Computed values

## YSc5AlN7 (R3m)
DFT-HSE06 results
heat of formation: -1.87 eV per atom

## Sr2Ag3AuAl6 (#187)
DFT-r2SCAN results
D_calc: 5.912 g/cm^3
mean nearest-neighbour (NN) spacing: 2.813 angstrom
unit-cell edge length a: 5.622 angstrom
cell parameter along the c axis: 8.801 angstrom
average distance from Ag to its 6 nearest neighbors: 2.738 angstrom
average distance from Au to its 6 nearest neighbors: 2.721 angstrom

## ZrPtS3Te (P3m1), +0.5% biaxial strain in the (0001) plane
r²SCAN+D3(BJ) results
cell volume per atom: 23.0 Å³ per atom

## CaH2S2 (P-3m1)
PBEsol on HSE06 bands + SOC results
one-third of the trace of the electron mobility tensor at 300 K: 32.47 cm²/(V s)
ab-plane electron mobility μe at T = 300 K: 34.69 cm²/(V s)
μn (∥ c, T = 300 K): 28.04 cm²/(V s)

## K2Y2Se3S (#8)
DFT-HSE06 results
calculated band-gap energy: 2.95 eV

## ZnS (P3m1), -1.5% biaxial strain in the (10-10) plane
v2-sregTM results
calculated Eg (direct): 2.375 eV
expt.: unstrained ZnS (zinc blende, F-43m): band gap = 3.68 eV (direct, bulk)

## InN (#216)
PBEsol0 results
calculated band-gap energy: 1.03 eV
expt.: band gap = 0.61 eV (zincblende, direct)

## NbRuB (#189)
MACE-MPA-0 (machine-learned potential) results
lowest zone-center optical phonon frequency (negative if imaginary): 133.1 1/cm